{"formula": "Hf2Si2TeSe", "sg": "P4mm", "xc": "r2SCAN+rVV10", "net magnetization [Bohr magnetons per atom]": 0.00}
{"formula": "Ni3Be", "sg": "I4/mmm", "xc": "r²SCAN", "net magnetization [Bohr magnetons per atom]": 0.39}
{"formula": "Mg3Ga2P4", "sg": "P-42m", "xc": "r²SCAN", "net magnetization [Bohr magnetons per atom]": 0.00}
{"formula": "Sc13Hf15N29", "sg": "Cm", "xc": "r2SCAN+rVV10", "net magnetization [Bohr magnetons per atom]": 0.00}
{"formula": "KLa2Au4", "sg": "I4/mmm", "xc": "r²SCAN", "net magnetization [Bohr magnetons per atom]": 0.00}
{"formula": "CaMnCrO4", "sg": "Pc", "xc": "r2SCAN+U", "net magnetization [Bohr magnetons per atom]": 0.00}
{"formula": "Li6Zn6V5SbO24", "sg": "P1", "xc": "GGA-PBEsol", "net magnetization [Bohr magnetons per atom]": 0.00}
{"formula": "BaCa2Zn3Te2O12", "sg": "I4_1/acd", "xc": "r²SCAN", "net magnetization [Bohr magnetons per atom]": 0.00}
{"formula": "corundum-type Mg4Ta2O9", "sg": "P-3c1", "xc": "r2SCANh", "net magnetization [Bohr magnetons per atom]": 0.00}
{"formula": "HoCu4Ag", "sg": "F-43m", "xc": "r²SCAN", "remark": "4f moments left out", "net magnetization [Bohr magnetons per atom]": 0.00, "observed": "saturation moment per atom = 1.39 μB (AuBe5 type, polycrystal, 4.2 K, extrapolated to infinite field, Faraday magnetization)"}
{"formula": "Mg3CdTeSe3", "sg": "Cm", "xc": "r2SCAN+rVV10", "net magnetization [Bohr magnetons per atom]": 0.00}
{"formula": "ZrTa4H2S", "sg": "P4/nmm", "xc": "r²SCAN", "net magnetization [Bohr magnetons per atom]": 0.00}